Within LAK + Boltzmann transport with a constant mean free path, D019 Ir3Mo (DFT-r2SCAN optimised crystal structure) (remark: not checked against measurements) is found to have a transverse orbital magnetoresistance Δρ/ρ (averaged over three axes, with field times mean free path at 100 T nm) of 0.84 %, a transverse orbital magnetoresistance Δρ/ρ (averaged over three axes, with field times mean free path at 1000 T nm) of 29 %, a longitudinal orbital magnetoresistance Δρ/ρ (averaged over three axes, with field times mean free path at 100 T nm) of 0.20 % and a longitudinal orbital magnetoresistance Δρ/ρ (averaged over three axes, with field times mean free path at 1000 T nm) of 4.6 %.